Computed values

Compound	Symmetry	Case	Functional	Trapping energy [eV]	Height of the level above the top of the valence band [eV]	Lattice distortion energy [eV]	Hopping energy barrier E<sub>hop</sub> [eV]
Tm<sub>3</sub>B<sub>5</sub>O<sub>12</sub>	Pmna	self-trapped hole (STH)	DFT (r2SCAN)	1.05	2.35	1.30	0.36